{"formula": "Pb2SiSe4", "sg": "P21/c, monoclinic", "xc": "the study of doping limits (r2SCAN+rVV10, against HSE06's band edges)", "n-type doping limit below the conduction-band bottom [eV]": 0.55}
{"formula": "CdCN2", "sg": "R-3m, rhombohedral", "xc": "the study of doping limits (r2SCAN, against HSE06's band edges)", "n-type doping limit below the conduction-band bottom [eV]": 1.03, "p-type doping limit above the valence-band top [eV]": 0.53, "higher doping limit [eV]": 1.03}
{"formula": "La3BiO7", "sg": "Cmcm", "xc": "the study of doping limits (r2SCAN, against HSE06's band edges)", "n-type doping limit below the conduction-band bottom [eV]": 0.53, "p-type doping limit above the valence-band top [eV]": 1.09}
{"formula": "Cu2InGaTe4", "sg": "I-4", "xc": "the study of doping limits (r2SCAN, against HSE06's band edges)", "n-type doping limit below the conduction-band bottom [eV]": 0.424, "p-type doping limit above the valence-band top [eV]": -0.30}
{"formula": "ZnCu2SiSeS3", "sg": "Cm, monoclinic", "xc": "the study of doping limits (r2SCAN, against HSE06's band edges)", "n-type doping limit below the conduction-band bottom [eV]": 1.45, "p-type doping limit above the valence-band top [eV]": 0.18, "higher doping limit [eV]": 1.45}
{"formula": "Zr4MgO9", "sg": "C2/m, monoclinic", "xc": "the study of doping limits (r2SCAN, against HSE06's band edges)", "n-type doping limit below the conduction-band bottom [eV]": 0.97, "p-type doping limit above the valence-band top [eV]": 1.96}
{"formula": "BeCu2GeTe4", "sg": "I-4, tetragonal", "xc": "the study of doping limits (r2SCAN, against HSE06's band edges)", "n-type doping limit below the conduction-band bottom [eV]": 0.19, "p-type doping limit above the valence-band top [eV]": -0.15, "lower doping limit [eV]": -0.15}
{"formula": "Ba5P4", "sg": "Cmce, orthorhombic", "xc": "the study of doping limits (r2SCAN+rVV10, against HSE06's band edges)", "n-type doping limit below the conduction-band bottom [eV]": 0.30, "p-type doping limit above the valence-band top [eV]": -0.13}